Calculated properties

## anatase titanium(IV) oxide, titanium-site magnesium neighboring a hydrogen interstitial defect (Mg_Ti–H_i), charge 0, spin 1/2, about Cs symmetry, nucleus: O with 3 Ti at 1.93 to 1.99 Å, 2.71 Å from the atom with the most spin, mean of 2 alike
r2SCAN on HSE06 geometries results
remark: this charge is never the stable one
oxygen-17 quadrupole coupling constant (QCC): -1.02 MHz
spin density integrated over the atom's Voronoi cell: 0.046 electrons

## c-boron nitride, nitrogen-site oxygen neighboring boron-site silicon (O_N–Si_B), charge +1, spin 1/2, about Cs symmetry, nucleus: O with 2 B at 1.51 Å and 1 Si at 1.66 Å, part of the defect, 2.09 Å from the atom with the most spin
r2SCAN on HSE06 geometries results
remark: this charge is never the stable one
oxygen-17 quadrupole coupling constant (QCC): 5.96 MHz
spin density integrated over the atom's Voronoi cell: 0.120 electrons

## monoclinic hafnium dioxide, hafnium-site niobium neighboring hafnium-site scandium (Nb_Hf–Sc_Hf), charge +1, spin 1/2, about C1 symmetry, nucleus: O with 2 Hf at 2.15 to 2.23 Å and 1 Sc at 2.19 Å, with the most spin
r2SCAN on HSE06 geometries results
oxygen-17 quadrupole coupling constant (QCC): -11.7 MHz
spin density integrated over the atom's Voronoi cell: 0.684 electrons

## monoclinic gallia, oxygen-site chlorine neighboring gallium-site magnesium (Cl_O–Mg_Ga), charge +1, spin 1/2, on the O site with 3 Ga at a mean 1.91 Å and the Ga site with 6 O at a mean 2.00 Å, about C1 symmetry, nucleus: O with 3 Ga at 1.85 to 1.93 Å, 2.74 Å from the atom with the most spin
r2SCAN on HSE06 geometries results
oxygen-17 quadrupole coupling constant (QCC): 6.21 MHz
spin density integrated over the atom's Voronoi cell: 0.048 electrons

## HfZrO4 (space group Pc), Y on Zr's site, polar orthorhombic phase, Hf and Zr in alternate (001) planes, charge 0, spin 1/2, about C1 symmetry, nucleus: O with 2 Hf at 2.08 to 2.12 Å and 1 Zr at 2.21 Å, 2.71 Å from the atom with the most spin
r2SCAN on HSE06 geometries results
remark: a lower, rearranged state exists
oxygen-17 quadrupole coupling constant (QCC): 0.79 MHz
spin density integrated over the atom's Voronoi cell: 0.071 electrons

## tetragonal strontium titanium oxide (space group I4/mcm, tetragonal), titanium-site rhenium (Re_Ti), charge +1, spin 1, about C1 symmetry, nucleus: O with 1 Re at 1.91 Å, 1 Ti at 2.07 Å and 2 Sr at 2.71 to 2.72 Å, 1.91 Å from the atom with the most spin, mean of 2 alike
r2SCAN on HSE06 geometries results
remark: some of the distortion may be the host's own; the sign means little, as η is near 1
oxygen-17 quadrupole coupling constant (QCC): 2.11 MHz

## bixbyite yttrium(III) oxide, oxygen monovacancy neighboring an yttrium monovacancy (V_O–V_Y), charge -2, spin 1/2, on the Y site with 6 O at a mean 2.28 Å, about C1 symmetry, nucleus: O with 4 Y at 2.22 to 2.34 Å, 4.29 Å from the atom with the most spin
PBEsol on HSE06 geometries results
remark: the sign means little, as η is near 1
oxygen-17 quadrupole coupling constant (QCC): 0.75 MHz

## monoclinic zirconium oxide, oxygen-site chlorine neighboring zirconium-site magnesium (Cl_O–Mg_Zr), charge 0, spin 1/2, on the O site with 3 Zr at a mean 2.09 Å, about C1 symmetry, nucleus: O with 3 Zr at 2.06 to 2.17 Å, 2.56 Å from the atom with the most spin
DD-PBE0 on HSE06 geometries results
remark: this charge is never the stable one; the sign means little, as η is near 1
oxygen-17 quadrupole coupling constant (QCC): 1.05 MHz

## sinoite (disilicon dinitride oxide), silicon-site bismuth (Bi_Si), charge 0, spin 1/2, about C1 symmetry, nucleus: O with 1 Si at 1.63 Å and 1 Bi at 2.10 Å, with the most spin
DD-PBE0 on HSE06 geometries results
remark: the sign means little, as η is near 1
oxygen-17 quadrupole coupling constant (QCC): 4.48 MHz

## corundum (aluminium oxide), oxygen-site carbon neighboring aluminum-site yttrium (C_O–Y_Al), charge 0, spin 1, about C1 symmetry, nucleus: O with 4 Al at 1.85 to 1.97 Å, 2.65 Å from the atom with the most spin
r2SCAN on HSE06 geometries results
oxygen-17 quadrupole coupling constant (QCC): 2.06 MHz
spin density integrated over the atom's Voronoi cell: 0.048 electrons

## zirconium(IV) silicate (space group I4_1/amd, tetragonal), oxygen-site nitrogen (N_O), charge +2, spin 1/2, about C1 symmetry, nucleus: O with 1 Si at 1.60 Å and 2 Zr at 2.15 to 2.35 Å, 2.5 Å from the atom with the most spin
r2SCAN on HSE06 geometries results
remark: a lower, rearranged state exists
oxygen-17 quadrupole coupling constant (QCC): -2.76 MHz
spin density integrated over the atom's Voronoi cell: 0.053 electrons

## zincite (zinc monoxide), zinc-site nickel (Ni_Zn), charge 0, spin 1, about Cs symmetry, nucleus: O with 1 Ni at 1.97 Å and 3 Zn at 1.97 to 1.98 Å, 1.97 Å from the atom with the most spin, mean of 2 alike
r2SCAN on HSE06 geometries results
oxygen-17 quadrupole coupling constant (QCC): -0.51 MHz
spin density integrated over the atom's Voronoi cell: 0.066 electrons

## MgO (space group Fm-3m), Ti on Mg's site next to interstitial H, charge -1, spin 1, about C3v symmetry, nucleus: O with 6 Mg at 2.09 to 2.12 Å, 3.61 Å from the atom with the most spin, mean of 3 alike
r2SCAN on HSE06 geometries results
oxygen-17 quadrupole coupling constant (QCC): 0.12 MHz
spin density integrated over the atom's Voronoi cell: 0.003 electrons

## alpha-quartz SiO2 (space group P3221), C on Si's site next to Zr on Si's site, charge +1, spin 1/2, about C1 symmetry, nucleus: O with 1 C at 1.30 Å and 1 Si at 1.69 Å, 2.74 Å from the atom with the most spin
r2SCAN on HSE06 geometries results
oxygen-17 quadrupole coupling constant (QCC): -8.75 MHz
spin density integrated over the atom's Voronoi cell: 0.015 electrons

## hafnon (hafnium(IV) silicate), hafnium-site cobalt (Co_Hf), charge -2, spin 3/2, about Cs symmetry, nucleus: O with 1 Si at 1.61 Å, 1 Co at 2.15 Å and 1 Hf at 2.16 Å, 2.15 Å from the atom with the most spin, mean of 2 alike
HSE06 hybrid DFT results
remark: the sign means little, as η is near 1
oxygen-17 quadrupole coupling constant (QCC): 2.81 MHz
η_EFG: 0.99

## hexagonal La2O3 (space group P-3m1), Zr on La's site, charge 0, spin 1/2, about Cs symmetry, nucleus: O with 1 Zr at 2.15 Å and 3 La at 2.32 to 2.37 Å, 2.15 Å from the atom with the most spin
r2SCAN on HSE06 geometries results
remark: this charge is never the stable one; the sign means little, as η is near 1
oxygen-17 quadrupole coupling constant (QCC): -1.17 MHz

## alpha-quartz GeO2 (space group P3121), Hf on Ge's site next to a vacancy of O, charge +1, spin 1/2, about C1 symmetry, nucleus: O with 2 Ge at 1.73 to 1.77 Å, 1.77 Å from the atom with the most spin
r2SCAN on HSE06 geometries results
remark: this charge is never the stable one
oxygen-17 quadrupole coupling constant (QCC): -7.78 MHz
spin density integrated over the atom's Voronoi cell: 0.080 electrons

## rutile tin(IV) oxide (space group P4_2/mnm, tetragonal), tin-site tungsten (W_Sn), charge +1, spin 1/2, about D2h symmetry, nucleus: O with 3 Sn at 2.05 to 2.06 Å, 4.98 Å from the atom with the most spin, mean of 4 alike
HSE06 hybrid DFT results
remark: sensitive to the k-mesh
oxygen-17 quadrupole coupling constant (QCC): 6.66 MHz
η_EFG: 0.08
spin density integrated over the atom's Voronoi cell: 0.003 electrons
atomic p spin population ρ_p (PAW sphere): 0.002 electrons